r²SCAN run on Sr2InRh3O8 [R3m, #160] finished: density = 6.07 g/cm³
r²SCAN+rVV10 run on C5H5BF4KNO [Pbcm] finished: density = 1.84 g/cm³